Relaxed structures from a DFT study of Au on Ga's site at the As core of the Frank partial of vacancy type in GaAs (F-43m)

They can include metastable forms and reference structures, such as a clean host or a free molecule. Learned potentials proposed many of the starting structures, and made any amorphous part.

The defect in the dipole's cell (As308AuGa307, charge -2), relaxed in r2SCAN:
616
Lattice="21.3215 -21.2769 -1.8854 20.0624 21.2769 1.9412 0 0 16.0337" pbc="T T T"
Ga 23.989 -14.353 0.045
As 24.015 -11.885 0.043
Ga 26.356 -11.073 0.004
As 26.323 -8.601 0.03
Ga 28.558 -7.597 0.008
As 33.072 -7.403 0.045
Ga 7.858 -6.656 0.043
As 28.511 -5.187 0.029
Ga 24.019 -4.551 0.042
As 7.896 -4.197 0.032
Ga 30.552 -3.859 0.042
Ga 10.262 -3.634 -0.041
Ga 3.341 -2.981 0.033
As 24.1 -2.113 0.04
Ga 29.533 -1.683 0.04
Ga 26.359 -1.22 0.023
As 3.476 -0.503 0.048
As 37.707 -0.341 0.049
As 19.104 -18.336 0.091
Ga 21.494 -17.579 0.092
As 21.612 -15.117 0.068
Ga 16.958 -14.099 0.077
As 17.017 -11.635 0.07
Ga 19.368 -10.951 0.064
Ga 12.435 -10.408 0.078
As 19.394 -8.499 0.062
As 12.451 -7.957 0.09
Ga 21.721 -7.761 0.052
Ga 14.82 -7.397 0.06
Ga 35.275 -6.233 0.058
As 21.716 -5.313 0.053
As 14.847 -4.967 0.063
Ga 17.191 -4.329 0.067
As 35.278 -3.707 0.055
Ga 37.636 -2.837 0.057
As 17.239 -1.908 0.086
Ga 19.554 -1.169 0.066
Ga 12.642 -0.702 0.109
As 12.704 1.603 0.922
Ga 9.568 7.625 1.781
As 7.454 6.142 1.939
As 14.071 7.71 1.899
As 9.549 10.093 1.881
Ga 11.697 11.381 1.919
Ga 27.513 -14.32 2.009
As 27.513 -11.804 2.037
Ga 29.71 -10.586 2.014
As 29.771 -8.119 2.042
Ga 25.179 -7.783 2.037
Ga 31.895 -6.744 2.05
As 25.161 -5.325 2.044
Ga 27.412 -4.374 2.032
As 4.481 -3.87 2.036
As 27.718 -1.94 2.036
Ga 22.991 -1.252 2.048
As 34.065 -0.285 2.042
Ga 4.787 0.298 2.029
Ga 31.872 1.005 2.031
As 22.982 1.177 2.042
Ga 25.287 1.956 2.032
As 4.947 2.797 2.023
Ga 7.378 3.549 2.027
As 32.153 3.487 2.022
Ga 34.54 4.04 2.024
As 25.287 4.363 2.021
As 18.476 4.537 2.018
Ga 27.634 4.927 2.019
Ga 20.776 5.304 2.013
As 34.66 6.524 2.013
As 27.722 7.358 2.005
As 20.833 7.741 1.993
Ga 30.102 7.861 2.008
Ga 23.147 8.473 1.997
Ga 16.309 8.595 1.978
As 30.128 10.315 1.999
As 23.181 10.914 1.983
As 16.315 11.045 1.956
Ga 25.52 11.591 1.989
Ga 18.611 11.869 1.97
As 25.555 14.034 1.977
As 18.636 14.328 1.957
Ga 20.97 15.098 1.967
As 21.034 17.556 1.959
As 22.664 -18.41 2.107
Ga 17.939 -17.483 2.094
As 25.148 -15.159 2.063
As 18.079 -15.006 2.079
Ga 20.448 -14.278 2.074
As 20.506 -11.814 2.066
As 13.557 -11.337 2.072
Ga 22.853 -11.057 2.05
Ga 15.913 -10.719 2.075
As 22.863 -8.594 2.054
As 15.934 -8.27 2.075
As 8.959 -7.581 2.054
Ga 18.282 -7.625 2.068
Ga 11.308 -6.973 2.063
As 18.299 -5.186 2.071
As 11.318 -4.494 2.063
Ga 20.615 -4.457 2.06
As 31.885 -4.233 2.05
Ga 13.731 -4.14 2.077
Ga 6.864 -3.221 2.053
Ga 34.052 -2.911 2.052
As 20.684 -2.018 2.06
As 13.707 -1.751 2.088
Ga 16.074 -1.066 2.072
As 7.109 -0.739 2.064
Ga 38.947 0.462 2.052
As 16.258 1.329 2.087
Ga 18.52 2.109 2.059
Ga 13.776 5.306 2.108
As 11.339 4.859 2.396
As 12.736 1.539 3.41
As 10.859 6.943 3.719
Ga 12.909 8.315 3.906
As 12.901 10.751 3.932
As 15.15 14.271 3.948
As 19.96 20.876 3.948
Ga 26.314 -11.059 4.045
As 12.455 -7.943 4.044
Ga 28.527 -7.566 4.041
As 33.075 -7.436 4.05
As 28.496 -5.166 4.048
Ga 3.341 -2.971 4.03
Ga 29.528 -1.682 4.023
Ga 26.356 -1.224 4.047
As 3.479 -0.489 4.006
Ga 1.149 0.394 3.999
As 30.531 0.512 4.039
Ga 35.357 0.53 4.038
As 26.388 1.157 4.047
Ga 21.854 2.02 4.048
Ga 15.042 2.157 4.011
As 8.577 2.602 4.042
As 35.616 3.06 4.033
Ga 3.734 3.64 3.994
As 28.727 4.121 4.043
As 21.887 4.454 4.023
Ga 31.116 4.484 4.038
As 15.101 4.553 4.023
Ga 24.197 5.192 4.037
Ga 17.375 5.358 4.03
As 31.214 6.939 4.017
Ga 33.58 7.482 4.02
As 24.265 7.62 4.001
As 17.434 7.791 3.99
Ga 26.605 8.27 3.987
Ga 19.725 8.585 4.002
As 26.641 10.702 3.987
As 19.747 11.033 3.98
Ga 29.016 11.241 4
Ga 15.135 11.791 3.956
Ga 22.069 11.787 3.986
As 22.111 14.24 3.975
Ga 24.461 14.943 3.985
Ga 17.465 15.137 3.959
As 17.498 17.607 3.95
Ga 19.865 18.4 3.958
As 19.1 -18.338 4.104
Ga 21.488 -17.582 4.109
As 21.599 -15.119 4.085
Ga 23.966 -14.35 4.071
Ga 16.961 -14.104 4.084
As 23.99 -11.883 4.066
As 17.021 -11.64 4.077
Ga 19.373 -10.953 4.075
Ga 12.443 -10.395 4.06
As 26.305 -8.591 4.051
As 19.396 -8.501 4.072
Ga 21.725 -7.764 4.063
Ga 14.822 -7.381 4.088
Ga 7.862 -6.655 4.064
Ga 35.275 -6.248 4.062
As 21.718 -5.316 4.063
As 14.844 -4.948 4.1
Ga 24.022 -4.556 4.053
Ga 17.19 -4.321 4.074
As 7.902 -4.191 4.071
Ga 30.548 -3.857 4.052
As 35.277 -3.718 4.053
Ga 37.633 -2.842 4.065
As 24.097 -2.117 4.056
As 17.239 -1.899 4.06
Ga 19.553 -1.163 4.053
Ga 12.703 -0.772 4.122
As 37.704 -0.344 4.054
Ga 8.236 0.116 4.137
As 19.557 1.269 4.088
Ga 10.268 -3.646 4.17
Ga 11.056 3.275 4.204
As 10.347 -1.228 4.803
Ga 28.605 1.831 4.8
Ga 9.566 7.378 5.776
As 9.596 9.925 5.85
As 7.37 6.14 5.902
As 13.994 7.537 5.942
Ga 11.688 11.34 5.928
Ga 27.519 -14.327 6.05
As 27.517 -11.815 6.048
Ga 29.739 -10.649 5.989
As 29.782 -8.166 6.02
Ga 31.895 -6.759 6.049
As 4.467 -3.859 6.04
As 27.732 -1.933 6.049
As 34.123 -0.319 6.049
Ga 4.66 0.332 6.025
Ga 31.93 0.884 6.04
Ga 25.212 1.918 6.041
As 4.943 2.812 5.994
As 32.15 3.422 6.03
Ga 7.378 3.585 5.994
Ga 34.524 4.031 6.034
As 25.322 4.346 6.026
As 18.484 4.546 6.05
Ga 27.655 5.062 6.024
Ga 20.786 5.293 6.033
As 34.66 6.517 6.027
As 27.709 7.457 6.012
As 20.854 7.735 6
Ga 30.106 7.881 6.015
Ga 16.245 8.521 5.987
Ga 23.163 8.478 6.005
As 30.137 10.331 6.007
As 23.189 10.918 5.991
As 16.283 10.989 5.966
Ga 25.532 11.576 5.998
Ga 18.588 11.844 5.978
As 25.563 14.026 5.991
As 18.624 14.309 5.966
Ga 20.963 15.091 5.974
As 21.032 17.553 5.964
As 22.685 -18.408 6.113
Ga 17.932 -17.481 6.102
As 25.154 -15.158 6.079
As 18.078 -15.003 6.092
Ga 20.447 -14.276 6.093
As 20.505 -11.812 6.083
As 13.548 -11.315 6.078
Ga 22.851 -11.054 6.08
Ga 15.913 -10.733 6.081
As 22.861 -8.592 6.071
As 15.936 -8.29 6.08
Ga 25.177 -7.781 6.065
As 8.98 -7.588 6.063
Ga 18.28 -7.626 6.077
Ga 11.363 -7.095 6.076
As 25.16 -5.323 6.061
As 18.293 -5.188 6.078
As 11.411 -4.669 6.08
Ga 20.609 -4.461 6.067
Ga 27.408 -4.364 6.056
As 31.886 -4.241 6.052
Ga 13.744 -4.009 6.097
Ga 6.834 -3.174 6.061
Ga 34.067 -2.934 6.058
As 20.652 -2.024 6.068
As 13.852 -1.565 6.129
Ga 22.965 -1.261 6.057
Ga 16.198 -1.017 6.08
As 6.919 -0.648 6.076
Ga 38.952 0.459 6.06
As 22.935 1.168 6.051
As 16.052 1.386 6.116
Ga 18.382 2.121 6.074
Ga 13.892 5.078 6.061
As 12.111 3.417 6.392
As 10.378 -1.192 7.332
Ga 28.605 1.834 7.273
As 10.692 6.913 7.832
Ga 12.834 8.225 7.935
As 12.875 10.691 7.938
Ga 28.558 -7.605 8.046
As 28.512 -5.192 8.045
As 7.916 -4.184 8.042
Ga 10.277 -3.618 7.98
Ga 3.348 -2.963 8.043
Ga 29.529 -1.681 8.048
Ga 26.354 -1.217 8.043
Ga 8.326 0.215 7.951
Ga 1.154 0.397 8.032
As 30.53 0.513 8.039
As 26.39 1.164 8.035
As 8.585 2.818 8.025
As 35.613 3.058 8.038
Ga 3.769 3.642 8
As 28.725 4.129 8.012
As 21.897 4.453 8.04
Ga 31.117 4.485 8.018
Ga 24.204 5.191 8.016
As 31.214 6.94 8.018
Ga 33.577 7.497 8.024
As 24.267 7.62 8.014
As 17.447 7.79 7.987
Ga 26.607 8.268 8.034
Ga 19.738 8.586 7.994
As 26.642 10.699 8.013
As 19.751 11.034 7.983
Ga 29.015 11.237 8.011
Ga 15.11 11.768 7.96
Ga 22.073 11.79 7.991
As 22.111 14.244 7.981
As 15.141 14.257 7.956
Ga 24.46 14.951 7.986
Ga 17.459 15.131 7.966
As 17.498 17.605 7.957
Ga 19.869 18.402 7.966
As 19.981 20.879 7.957
As 19.1 -18.334 8.105
Ga 21.488 -17.577 8.106
As 21.615 -15.115 8.097
Ga 23.991 -14.349 8.101
Ga 16.96 -14.099 8.096
As 24.015 -11.883 8.083
As 17.019 -11.636 8.09
Ga 26.357 -11.075 8.09
Ga 19.369 -10.95 8.086
Ga 12.437 -10.405 8.094
As 26.322 -8.604 8.066
As 19.394 -8.498 8.082
As 12.453 -7.952 8.105
Ga 21.721 -7.76 8.076
Ga 14.822 -7.39 8.076
As 33.071 -7.43 8.055
Ga 7.868 -6.65 8.057
Ga 35.27 -6.247 8.072
As 21.714 -5.311 8.073
As 14.848 -4.958 8.076
Ga 24.017 -4.55 8.063
Ga 17.191 -4.317 8.084
Ga 30.549 -3.857 8.052
As 35.276 -3.717 8.069
Ga 37.631 -2.842 8.073
As 24.095 -2.112 8.059
As 17.232 -1.895 8.107
Ga 19.549 -1.166 8.086
Ga 12.701 -0.589 8.096
As 3.487 -0.48 8.052
As 37.701 -0.345 8.065
Ga 35.356 0.529 8.06
As 19.556 1.265 8.052
Ga 21.853 2.018 8.056
Ga 10.731 4.417 8.111
As 15.12 4.537 8.102
Ga 17.388 5.359 8.074
Ga 14.956 2.136 8.219
As 12.603 1.744 8.844
Ga 9.474 7.583 9.814
As 14.08 7.682 9.948
As 9.537 10.048 9.933
Ga 11.694 11.346 9.942
Ga 27.413 -4.373 10.048
As 4.499 -3.853 10.043
Ga 6.887 -3.184 10.04
As 27.719 -1.94 10.048
As 7.16 -0.68 10.019
Ga 4.804 0.303 10.03
Ga 31.872 1.005 10.047
As 4.957 2.801 10.019
As 32.152 3.487 10.038
Ga 7.376 3.568 10.026
Ga 34.539 4.04 10.041
As 25.285 4.364 10.041
Ga 27.633 4.927 10.037
Ga 20.799 5.304 10.05
As 7.385 6.153 9.951
As 34.66 6.524 10.03
As 27.724 7.358 10.023
As 20.843 7.743 10.01
Ga 30.104 7.86 10.025
Ga 23.155 8.478 10.014
Ga 16.325 8.596 9.98
As 30.131 10.313 10.015
As 23.188 10.92 9.999
As 16.308 11.04 9.97
Ga 25.528 11.597 10.004
Ga 18.61 11.869 9.982
As 25.565 14.042 9.992
As 18.636 14.327 9.973
Ga 20.974 15.102 9.983
As 21.04 17.562 9.974
As 22.664 -18.411 10.109
Ga 17.94 -17.483 10.111
As 25.189 -15.165 10.105
As 18.079 -15.006 10.1
Ga 20.449 -14.279 10.099
Ga 27.585 -14.343 10.109
As 20.505 -11.814 10.089
As 27.575 -11.823 10.094
As 13.557 -11.336 10.087
Ga 22.852 -11.056 10.084
Ga 15.912 -10.717 10.091
As 22.864 -8.593 10.076
As 15.932 -8.267 10.091
As 29.793 -8.143 10.054
Ga 25.181 -7.782 10.069
As 8.963 -7.583 10.066
Ga 18.28 -7.62 10.086
Ga 11.311 -6.968 10.079
Ga 31.891 -6.74 10.058
As 25.161 -5.324 10.063
As 18.295 -5.181 10.088
As 11.323 -4.487 10.083
Ga 20.611 -4.453 10.079
As 31.887 -4.227 10.053
Ga 13.732 -4.113 10.081
Ga 34.052 -2.908 10.064
As 20.679 -2.015 10.08
As 13.691 -1.72 10.09
Ga 22.987 -1.249 10.067
Ga 16.064 -1.058 10.102
As 34.065 -0.283 10.057
Ga 38.945 0.464 10.063
As 22.98 1.18 10.062
As 16.24 1.336 10.114
Ga 25.286 1.958 10.051
Ga 18.509 2.104 10.079
As 18.507 4.534 10.075
Ga 13.984 5.281 10.113
Ga 29.818 -10.627 10.169
As 11.575 4.759 10.464
As 12.749 1.473 11.4
As 10.864 6.862 11.655
Ga 12.889 8.321 11.941
Ga 28.546 -7.571 12.05
Ga 3.339 -2.982 12.035
Ga 29.533 -1.684 12.034
As 3.47 -0.505 11.994
Ga 1.148 0.394 12.002
Ga 15.018 2.153 12.044
As 8.543 2.551 12.032
As 35.617 3.061 12.049
Ga 3.735 3.634 12.005
As 31.214 6.939 12.035
Ga 33.58 7.483 12.037
As 24.265 7.621 12.02
As 17.43 7.793 12.004
Ga 26.606 8.271 12.005
Ga 19.724 8.585 12.012
As 26.642 10.702 12.003
As 12.886 10.764 11.964
As 19.747 11.036 11.993
Ga 29.018 11.239 12.014
Ga 15.123 11.788 11.97
Ga 22.071 11.792 11.999
As 22.118 14.248 11.989
As 15.15 14.271 11.963
Ga 24.471 14.955 11.997
Ga 17.463 15.137 11.974
As 17.497 17.608 11.965
Ga 19.863 18.4 11.971
As 19.955 20.876 11.958
As 19.107 -18.336 12.119
Ga 21.499 -17.585 12.124
As 21.612 -15.121 12.104
Ga 23.986 -14.359 12.099
Ga 16.957 -14.104 12.1
As 24.005 -11.889 12.086
As 17.017 -11.639 12.093
Ga 26.341 -11.078 12.075
Ga 19.368 -10.951 12.091
Ga 12.442 -10.396 12.075
As 26.32 -8.602 12.069
As 19.394 -8.5 12.087
As 12.453 -7.944 12.059
Ga 21.722 -7.761 12.08
Ga 14.818 -7.375 12.1
As 33.087 -7.381 12.056
Ga 7.857 -6.662 12.068
Ga 35.283 -6.222 12.075
As 21.717 -5.313 12.079
As 28.501 -5.17 12.057
As 14.838 -4.941 12.108
Ga 24.021 -4.551 12.069
Ga 17.186 -4.321 12.094
As 7.896 -4.2 12.064
Ga 30.553 -3.861 12.061
As 35.282 -3.7 12.066
Ga 37.637 -2.831 12.08
As 24.1 -2.114 12.071
As 17.23 -1.9 12.086
Ga 19.546 -1.163 12.076
Ga 26.361 -1.224 12.064
As 37.707 -0.337 12.069
Ga 8.221 0.073 12.148
As 30.533 0.511 12.056
Ga 35.358 0.532 12.054
As 26.391 1.157 12.063
As 19.55 1.268 12.107
Ga 21.85 2.019 12.067
As 28.728 4.121 12.06
As 15.082 4.549 12.133
As 21.892 4.454 12.061
Ga 31.117 4.484 12.055
Ga 24.201 5.192 12.063
Ga 17.366 5.356 12.073
Ga 10.261 -3.66 12.193
Ga 12.678 -0.801 12.159
Ga 11.042 3.058 12.16
As 10.327 -1.251 12.844
Ga 28.607 1.831 12.817
Ga 29.837 -10.65 13.906
As 7.469 5.947 13.949
Ga 10.001 6.216 13.924
As 9.791 9.804 13.9
Ga 11.627 11.415 13.947
As 27.589 -11.838 14.042
As 29.795 -8.159 14.033
As 6.857 -0.741 14.039
Ga 4.617 0.277 14.031
As 4.887 2.742 13.993
As 32.151 3.422 14.047
Ga 7.297 3.456 14.014
As 25.328 4.344 14.047
Ga 27.66 5.062 14.042
As 34.657 6.517 14.043
As 27.708 7.457 14.029
As 14.005 7.64 13.979
As 20.842 7.734 14.018
Ga 30.106 7.881 14.032
Ga 23.154 8.475 14.021
Ga 16.257 8.564 13.997
As 30.136 10.331 14.024
As 23.182 10.915 14.007
As 16.292 11.024 13.983
Ga 25.526 11.572 14.013
Ga 18.593 11.857 13.992
As 25.558 14.022 14.005
As 18.628 14.319 13.982
Ga 20.965 15.093 13.988
As 21.032 17.553 13.976
As 22.689 -18.411 14.133
Ga 17.937 -17.482 14.119
As 25.206 -15.17 14.085
As 18.075 -15.004 14.107
Ga 27.615 -14.37 14.058
Ga 20.444 -14.278 14.102
As 20.502 -11.813 14.095
As 13.545 -11.315 14.094
Ga 22.847 -11.054 14.084
Ga 15.909 -10.731 14.096
As 22.863 -8.591 14.082
As 15.933 -8.288 14.093
Ga 25.18 -7.776 14.067
As 8.971 -7.589 14.077
Ga 18.278 -7.628 14.092
Ga 11.357 -7.108 14.092
Ga 31.892 -6.746 14.06
As 25.162 -5.319 14.072
As 18.293 -5.192 14.093
As 11.404 -4.686 14.099
Ga 20.608 -4.462 14.084
Ga 27.414 -4.366 14.065
As 31.887 -4.227 14.071
Ga 13.739 -4.03 14.115
As 4.44 -3.888 14.054
Ga 6.806 -3.235 14.057
Ga 34.068 -2.927 14.075
As 20.655 -2.026 14.084
As 27.74 -1.935 14.064
Ga 22.968 -1.262 14.073
Ga 16.181 -1.03 14.11
As 34.126 -0.315 14.067
Ga 38.958 0.461 14.076
Ga 31.932 0.884 14.057
As 22.937 1.167 14.067
As 16.043 1.375 14.139
Ga 25.214 1.916 14.057
Ga 18.375 2.12 14.092
Ga 34.525 4.031 14.052
As 18.458 4.546 14.093
Ga 13.738 5.212 14.08
Ga 20.768 5.293 14.063
As 13.835 -1.589 14.162
As 11.472 4.225 14.193
Ga 28.607 1.833 15.29
As 10.305 -1.212 15.373
Ga 12.825 8.439 15.94
As 12.917 10.855 15.939
Ga 8.13 0.082 15.983
As 8.329 2.534 16.047
Ga 3.778 3.627 16.02
As 28.729 4.128 16.029
Ga 31.119 4.485 16.035
Ga 24.204 5.19 16.032
As 10.973 6.941 16.011
As 31.213 6.941 16.035
Ga 33.576 7.497 16.041
As 24.261 7.618 16.03
As 17.419 7.789 16.006
Ga 26.602 8.266 16.05
Ga 19.715 8.574 16.012
As 26.636 10.696 16.029
As 19.738 11.025 15.999
Ga 29.009 11.237 16.027
Ga 15.146 11.839 15.986
Ga 22.059 11.777 16.008
As 22.097 14.23 15.997
As 15.164 14.31 15.972
Ga 24.443 14.929 16.003
Ga 17.476 15.159 15.984
As 17.509 17.625 15.973
Ga 19.878 18.41 15.981
As 19.989 20.885 15.971
Ga 1.155 0.394 16.052
As 30.531 0.513 16.056
Ga 35.359 0.53 16.079
As 26.392 1.161 16.051
As 19.557 1.262 16.066
Ga 21.854 2.016 16.07
As 35.616 3.058 16.056
As 21.897 4.45 16.055
As 14.953 4.565 16.112
Ga 17.267 5.356 16.078
Ga 14.996 2.171 16.239
Au 10.755 2.857 16.182
